Calculated properties

pristine TiN(100), reaction MoOCl4 → MoOCl3* + Cl* at a full inhibitor layer of 3-hexyne (bound by hexyne → C6H9* + ½ H2; 2.8 per nm²), less one molecule per cell,, lateral cell area: 1.78 nm²
functional: rev-vdW-DF2//r2SCAN+rVV10
remark: not checked against measurements; its electronic state is in doubt
ΔE_TS (vs. separated reactants): -3.80 eV
barrier height measured from the adsorbed state: 0.56 eV
TS energy on the inhibited surface relative to that on the uninhibited surface, each at its best site: 0.67 eV
reaction energy with the products still adsorbed, referenced to the separated reactants: -3.98 eV

bare Ru(0001), reaction Hf(NMe2)4 → C8H23HfN4* + H* (by C-H scission; Hf(NMe2)4 = tetrakis(dimethylamido)hafnium) at a full inhibitor layer of butyltrihydroxysilane (bound by Si(nBu)(OH)3 → SiC4H11O3* + ½ H2; 5.1 per nm²), 1.57 nm² cell
functional: rev-vdW-DF2//r2SCAN+rVV10
remark: not checked against measurements; from a constrained structure, not a true saddle
ΔE_TS (vs. separated reactants): 6.62 eV
barrier height measured from the adsorbed state: 7.19 eV
TS energy on the inhibited surface relative to that on the uninhibited surface, each at its best site: 9.45 eV

amorphous HfO₂ surface bearing 6.7 OH groups per nm², reaction O-H* + Hf(NO3)4 → O-Hf(NO3)3* + HNO3 at a full inhibitor layer of aniline (bound by aniline + OH* → C6H6N* + H2O; 4.2 per nm²), less one molecule per cell,, lateral cell area: 1.19 nm²
functional: r2SCAN+rVV10
remark: not checked against measurements; from a constrained structure, not a true saddle; one patch of a glass that a learned potential made
ΔE_TS (vs. separated reactants): -0.41 eV
barrier height measured from the adsorbed state: 0.41 eV
TS energy on the inhibited surface relative to that on the uninhibited surface, each at its best site: 1.16 eV

clean W(110) surface, reaction [C2H6N]* + MoO2Br2 → Br* + [C2H6N]MoO2Br* at a full inhibitor layer of bis(dimethylamino)dimethylsilane (bound by SiMe2(NMe2)2 → SiC4H12N* + C2H6N*; 1.3 per nm²), lateral cell area: 1.48 nm²
functional: optB88-vdW//r2SCAN+rVV10
remark: not checked against measurements
ΔE_TS (vs. separated reactants): -3.25 eV
reaction energy with the products still adsorbed, referenced to the separated reactants: -3.98 eV
net reaction energy with reactants and products at infinite separation: -0.55 eV